Calculated properties

DFT (LDA) gives a two-dimensional structure of boron monophosphide an ionization energy of 5.3 eV.